Simulation summary

Formula & System & Theory & Remark & Energy of mixing from Sb2S3 and Sb2Se3 as such sheets [meV/atom] \\
\hline
ordered Sb2Se2.5S0.5 & ultrathin sheet & PET-OMAD-S (machine-learned potential) & doubtful: it relaxed to a cell whose proportions differ from the given one's by over 8% & -0.740 \\